Relaxed structures from a DFT study of Rh(cyclo[CCHCHCHCH]) adsorbed on Al/Rh-terminated RhAl(110) precovered with 3.0 Cl per nm²

They can include metastable forms and reference structures, such as a clean host or a free molecule. Learned potentials proposed many of the starting structures, and made any amorphous part.

A slab (Al32C5Cl3H4Rh33), relaxed in rev-vdW-DF2 with the first 32 atoms held:
77
Lattice="10.3569 0 0 -3.4523 9.7646 0 0 0 25" pbc="T T F"
Rh 0.863 1.221 6
Al 3.452 1.221 6
Rh 6.042 1.221 6
Al 8.631 1.221 6
Al 0 3.662 6
Rh 2.589 3.662 6
Al 5.178 3.662 6
Rh 7.768 3.662 6
Rh -0.863 6.103 6
Al 1.726 6.103 6
Rh 4.315 6.103 6
Al 6.905 6.103 6
Al -1.726 8.544 6
Rh 0.863 8.544 6
Al 3.452 8.544 6
Rh 6.042 8.544 6
Al 0 0 8.114
Rh 2.589 0 8.114
Al 5.178 0 8.114
Rh 7.768 0 8.114
Rh -0.863 2.441 8.114
Al 1.726 2.441 8.114
Rh 4.315 2.441 8.114
Al 6.905 2.441 8.114
Al -1.726 4.882 8.114
Rh 0.863 4.882 8.114
Al 3.452 4.882 8.114
Rh 6.042 4.882 8.114
Rh -2.589 7.324 8.114
Al 0 7.324 8.114
Rh 2.589 7.324 8.114
Al 5.179 7.324 8.114
Rh 0.866 1.22 10.212
Al 3.449 1.236 10.215
Rh 6.04 1.222 10.187
Al 8.63 1.208 10.208
Rh 2.551 3.68 10.211
Al 5.158 3.657 10.245
Rh 7.762 3.663 10.192
Rh -0.851 6.093 10.238
Al 1.727 6.119 10.24
Rh 4.316 6.102 10.165
Rh 0.859 8.55 10.19
Rh 6.074 8.529 10.217
Al 3.465 8.554 10.235
Al -0.027 3.663 10.258
Al 6.916 6.098 10.255
Al -1.707 8.531 10.264
Rh 2.67 0.043 12.248
Rh 9.413 2.397 12.232
Rh 5.982 4.882 12.239
Rh 2.627 7.338 12.227
Rh 7.766 0.05 12.257
Rh 4.314 2.389 12.265
Al 5.15 7.326 12.34
Rh 7.762 7.307 12.35
Al 1.638 2.52 12.369
Al 6.821 2.461 12.384
Al 8.541 4.753 12.431
Rh 0.9 4.911 12.382
Al 3.451 4.876 12.382
Al 0.052 7.439 12.416
Al -3.36 9.709 12.355
Al 1.805 9.745 12.385
Cl 9.374 0.702 14.287
Cl 2.702 1.711 14.283
Rh -0.913 6.08 14.276
C 0.961 5.029 14.422
Cl 7.372 7.236 14.772
H 1.974 7.022 14.873
H -0.351 3.279 15.046
C 0.01 4.285 15.246
C 1.242 6.269 15.167
C -0.423 5.132 16.289
C 0.364 6.353 16.253
H 0.26 7.191 16.939
H -1.19 4.9 17.026

A slab (Al32C5Cl3H4Rh33), relaxed in rev-vdW-DF2 with the first 32 atoms held:
77
Lattice="10.3569 0 0 -3.4523 9.7646 0 0 0 25" pbc="T T F"
Rh 0.863 1.221 6
Al 3.452 1.221 6
Rh 6.042 1.221 6
Al 8.631 1.221 6
Al 0 3.662 6
Rh 2.589 3.662 6
Al 5.178 3.662 6
Rh 7.768 3.662 6
Rh -0.863 6.103 6
Al 1.726 6.103 6
Rh 4.315 6.103 6
Al 6.905 6.103 6
Al -1.726 8.544 6
Rh 0.863 8.544 6
Al 3.452 8.544 6
Rh 6.042 8.544 6
Al 0 0 8.114
Rh 2.589 0 8.114
Al 5.178 0 8.114
Rh 7.768 0 8.114
Rh -0.863 2.441 8.114
Al 1.726 2.441 8.114
Rh 4.315 2.441 8.114
Al 6.905 2.441 8.114
Al -1.726 4.882 8.114
Rh 0.863 4.882 8.114
Al 3.452 4.882 8.114
Rh 6.042 4.882 8.114
Rh -2.589 7.324 8.114
Al 0 7.324 8.114
Rh 2.589 7.324 8.114
Al 5.179 7.324 8.114
Rh 0.863 1.221 10.212
Al 3.455 1.214 10.235
Rh 6.068 1.219 10.211
Rh 7.77 3.639 10.224
Rh 2.586 3.673 10.2
Al 5.188 3.658 10.247
Rh -0.86 6.102 10.162
Al 1.733 6.106 10.214
Rh 4.303 6.111 10.219
Al 6.895 6.101 10.195
Rh 6.028 8.54 10.187
Rh 0.863 8.551 10.188
Al 8.633 1.239 10.279
Al 0.003 3.656 10.261
Al -1.719 8.549 10.254
Al 3.444 8.547 10.262
Rh 4.282 2.426 12.223
Rh 6.094 4.933 12.236
Rh 0.84 4.968 12.242
Rh 7.787 7.234 12.216
Rh 7.843 0.014 12.319
Al -1.679 4.843 12.294
Al -0.048 7.333 12.344
Rh 2.497 7.331 12.265
Rh -0.799 9.731 12.33
Al 6.903 9.667 12.309
Rh -0.809 2.43 12.379
Al 1.728 2.489 12.378
Al 3.534 4.827 12.393
Al 5.085 7.397 12.399
Al 1.772 9.764 12.359
Al 6.743 2.542 12.581
Rh 0.913 1.026 14.145
C 7.875 1.961 14.079
Cl 2.508 5.65 14.308
Cl 6.197 6.608 14.297
C 8.101 0.585 14.517
C 8.968 2.748 14.597
H 8.926 3.83 14.74
Cl -0.81 9.344 14.82
H 3.829 9.691 14.822
C 9.339 0.575 15.31
C -0.543 1.915 15.438
H 6.168 9.511 15.963
H 0.074 2.299 16.255

A slab (Al32C5Cl3H4Rh33), relaxed in rev-vdW-DF2 with the first 32 atoms held:
77
Lattice="10.3569 0 0 -3.4523 9.7646 0 0 0 25" pbc="T T F"
Rh 0.863 1.221 6
Al 3.452 1.221 6
Rh 6.042 1.221 6
Al 8.631 1.221 6
Al 0 3.662 6
Rh 2.589 3.662 6
Al 5.178 3.662 6
Rh 7.768 3.662 6
Rh -0.863 6.103 6
Al 1.726 6.103 6
Rh 4.315 6.103 6
Al 6.905 6.103 6
Al -1.726 8.544 6
Rh 0.863 8.544 6
Al 3.452 8.544 6
Rh 6.042 8.544 6
Al 0 0 8.114
Rh 2.589 0 8.114
Al 5.178 0 8.114
Rh 7.768 0 8.114
Rh -0.863 2.441 8.114
Al 1.726 2.441 8.114
Rh 4.315 2.441 8.114
Al 6.905 2.441 8.114
Al -1.726 4.882 8.114
Rh 0.863 4.882 8.114
Al 3.452 4.882 8.114
Rh 6.042 4.882 8.114
Rh -2.589 7.324 8.114
Al 0 7.324 8.114
Rh 2.589 7.324 8.114
Al 5.179 7.324 8.114
Rh 0.877 1.224 10.201
Al 3.451 1.209 10.221
Rh 6.042 1.225 10.187
Al 8.633 1.226 10.206
Al 5.18 3.649 10.248
Rh 2.588 3.661 10.232
Rh 7.769 3.653 10.204
Rh -0.867 6.113 10.215
Al 1.736 6.105 10.247
Rh 4.319 6.099 10.172
Rh 0.867 8.534 10.192
Al 3.454 8.546 10.244
Rh 6.065 8.533 10.181
Al 0.005 3.667 10.275
Al 6.913 6.088 10.26
Al -1.715 8.525 10.286
Rh 7.844 0.026 12.219
Rh 6.082 4.815 12.249
Rh 4.337 2.324 12.251
Rh 9.521 2.341 12.261
Al -1.667 4.833 12.347
Rh 0.882 4.96 12.31
Rh 2.604 7.336 12.261
Al 5.177 7.393 12.28
Al -3.361 9.693 12.314
Rh -0.785 9.737 12.276
Al 1.643 2.477 12.419
Al 3.519 4.798 12.371
Rh 7.71 7.194 12.437
Al -0.053 7.346 12.413
Al 1.81 9.708 12.353
Al 6.835 2.457 12.451
Rh 4.458 6.165 14.228
Cl 2.785 1.765 14.31
C 6.566 6.96 14.268
Cl 8.054 1.813 14.367
Cl 2.164 5.293 14.579
H 7.077 4.811 14.846
H 5.563 8.941 14.799
C 6.497 5.71 15.037
C 5.729 7.892 15.044
C 5.61 5.87 16.137
C 5.148 7.233 16.149
H 5.359 5.102 16.866
H 4.48 7.679 16.881

A slab (Al32C5Cl3H4Rh33), relaxed in rev-vdW-DF2 with the first 32 atoms held:
77
Lattice="10.3569 0 0 -3.4523 9.7646 0 0 0 25" pbc="T T F"
Rh 0.863 1.221 6
Al 3.452 1.221 6
Rh 6.042 1.221 6
Al 8.631 1.221 6
Al 0 3.662 6
Rh 2.589 3.662 6
Al 5.178 3.662 6
Rh 7.768 3.662 6
Rh -0.863 6.103 6
Al 1.726 6.103 6
Rh 4.315 6.103 6
Al 6.905 6.103 6
Al -1.726 8.544 6
Rh 0.863 8.544 6
Al 3.452 8.544 6
Rh 6.042 8.544 6
Al 0 0 8.114
Rh 2.589 0 8.114
Al 5.178 0 8.114
Rh 7.768 0 8.114
Rh -0.863 2.441 8.114
Al 1.726 2.441 8.114
Rh 4.315 2.441 8.114
Al 6.905 2.441 8.114
Al -1.726 4.882 8.114
Rh 0.863 4.882 8.114
Al 3.452 4.882 8.114
Rh 6.042 4.882 8.114
Rh -2.589 7.324 8.114
Al 0 7.324 8.114
Rh 2.589 7.324 8.114
Al 5.179 7.324 8.114
Rh 0.843 1.227 10.179
Rh 7.78 3.631 10.213
Al -0.006 3.673 10.249
Rh 2.597 3.657 10.187
Rh -0.871 6.116 10.183
Al 1.734 6.11 10.245
Rh 4.306 6.104 10.197
Al -1.73 8.537 10.203
Rh 0.868 8.549 10.21
Rh 6.035 8.544 10.181
Al 3.448 8.555 10.223
Al 3.453 1.236 10.266
Rh 6.028 1.237 10.252
Al 8.627 1.223 10.275
Al 5.169 3.66 10.256
Al 6.896 6.102 10.26
Rh 0.813 4.951 12.226
Rh -0.941 9.713 12.225
Al 10.277 0.056 12.329
Al 1.736 2.334 12.265
Rh 5.995 4.891 12.261
Al 8.582 4.93 12.317
Rh -2.61 7.4 12.263
Rh 2.65 7.37 12.262
Rh 4.337 9.7 12.27
Al 5.06 0.09 12.364
Al 7.024 2.411 12.428
Rh 4.273 2.544 12.353
Rh -0.82 2.551 12.43
Al 3.402 4.984 12.443
Al 0.062 7.284 12.389
Al 5.239 7.287 12.385
Rh 2.196 3.659 14.187
C 0.139 2.76 14.305
Cl 5.848 2.986 14.336
Cl -1.033 8.03 14.342
Cl 2.679 9.108 14.286
H 1.279 0.835 14.772
H -0.42 4.889 14.909
C 1.067 1.872 15.032
C 0.195 4.009 15.077
C 1.652 2.545 16.132
C 1.125 3.878 16.151
H 2.373 2.126 16.83
H 1.37 4.655 16.872

A slab (Al32C5Cl3H4Rh33), relaxed in rev-vdW-DF2 with the first 32 atoms held:
77
Lattice="10.3569 0 0 -3.4523 9.7646 0 0 0 25" pbc="T T F"
Rh 0.863 1.221 6
Al 3.452 1.221 6
Rh 6.042 1.221 6
Al 8.631 1.221 6
Al 0 3.662 6
Rh 2.589 3.662 6
Al 5.178 3.662 6
Rh 7.768 3.662 6
Rh -0.863 6.103 6
Al 1.726 6.103 6
Rh 4.315 6.103 6
Al 6.905 6.103 6
Al -1.726 8.544 6
Rh 0.863 8.544 6
Al 3.452 8.544 6
Rh 6.042 8.544 6
Al 0 0 8.114
Rh 2.589 0 8.114
Al 5.178 0 8.114
Rh 7.768 0 8.114
Rh -0.863 2.441 8.114
Al 1.726 2.441 8.114
Rh 4.315 2.441 8.114
Al 6.905 2.441 8.114
Al -1.726 4.882 8.114
Rh 0.863 4.882 8.114
Al 3.452 4.882 8.114
Rh 6.042 4.882 8.114
Rh -2.589 7.324 8.114
Al 0 7.324 8.114
Rh 2.589 7.324 8.114
Al 5.179 7.324 8.114
Rh 0.839 1.243 10.228
Al 3.443 1.216 10.219
Rh 6.029 1.222 10.223
Rh 7.772 3.649 10.196
Al -0.013 3.656 10.245
Rh 2.586 3.66 10.199
Al 5.166 3.652 10.249
Rh -0.899 6.143 10.165
Al 1.727 6.113 10.197
Rh 4.294 6.103 10.193
Rh 6.063 8.539 10.195
Rh 0.874 8.555 10.194
Al 3.451 8.55 10.249
Al 8.626 1.238 10.276
Al 6.875 6.109 10.257
Al -1.749 8.56 10.269
Rh 2.544 0.041 12.237
Rh 4.192 2.43 12.249
Rh 5.949 4.896 12.231
Al -1.688 4.979 12.24
Rh 0.832 4.97 12.166
Rh 7.779 0.003 12.255
Rh 2.473 7.326 12.264
Al 5.105 7.344 12.322
Al -0.092 7.396 12.31
Al 1.674 2.48 12.429
Rh 9.418 2.537 12.366
Al 6.894 9.756 12.396
Al 6.821 2.423 12.452
Al 3.471 4.836 12.45
Rh 7.65 7.28 12.456
Al 1.778 9.713 12.478
Rh 7.692 3.997 14.164
Cl 4.157 0.808 14.345
C 7.824 6.239 14.304
Cl 0.537 2.385 14.44
Cl 2.622 5.865 14.38
H -0.325 5.85 14.758
H 5.636 6.018 14.915
C -1.37 5.683 15.022
C 6.676 5.747 15.078
C 7.128 4.909 16.136
C 8.565 4.883 16.107
H -1.143 4.344 16.793
H 6.491 4.404 16.86

A slab (Al32Cl3Rh32), relaxed in rev-vdW-DF2 with the first 32 atoms held:
67
Lattice="10.3569 0 0 -3.4523 9.7646 0 0 0 25" pbc="T T F"
Rh 0.863 1.221 6
Al 3.452 1.221 6
Rh 6.042 1.221 6
Al 8.631 1.221 6
Al 0 3.662 6
Rh 2.589 3.662 6
Al 5.178 3.662 6
Rh 7.768 3.662 6
Rh -0.863 6.103 6
Al 1.726 6.103 6
Rh 4.315 6.103 6
Al 6.905 6.103 6
Al -1.726 8.544 6
Rh 0.863 8.544 6
Al 3.452 8.544 6
Rh 6.042 8.544 6
Al 0 0 8.114
Rh 2.589 0 8.114
Al 5.178 0 8.114
Rh 7.768 0 8.114
Rh -0.863 2.441 8.114
Al 1.726 2.441 8.114
Rh 4.315 2.441 8.114
Al 6.905 2.441 8.114
Al -1.726 4.882 8.114
Rh 0.863 4.882 8.114
Al 3.452 4.882 8.114
Rh 6.042 4.882 8.114
Rh -2.589 7.324 8.114
Al 0 7.324 8.114
Rh 2.589 7.324 8.114
Al 5.179 7.324 8.114
Rh 0.877 1.219 10.187
Al 3.447 1.217 10.244
Rh 6.036 1.225 10.175
Al 8.629 1.23 10.224
Rh 2.593 3.67 10.209
Rh 7.757 3.665 10.188
Rh -0.857 6.104 10.193
Al 1.734 6.106 10.222
Rh 4.327 6.095 10.23
Al 6.896 6.099 10.218
Al -1.734 8.544 10.247
Rh 0.845 8.549 10.214
Al 3.437 8.548 10.243
Rh 6.025 8.545 10.193
Al 0.002 3.666 10.254
Al 5.19 3.654 10.252
Rh 7.763 0.049 12.24
Rh 4.312 2.409 12.244
Rh 9.484 2.43 12.244
Rh 2.525 7.329 12.234
Rh 7.755 7.278 12.205
Rh 2.467 0.047 12.291
Rh 6.136 4.879 12.279
Rh 0.842 4.968 12.267
Al 10.302 0.017 12.406
Al 1.689 2.468 12.396
Al -1.665 4.842 12.384
Al 3.543 4.817 12.397
Al 5.087 7.419 12.421
Al 1.75 9.756 12.373
Al 6.906 2.458 12.451
Al -0.044 7.368 12.475
Cl 2.432 5.603 14.28
Cl 6.093 6.472 14.299
Cl -0.303 8.649 14.427
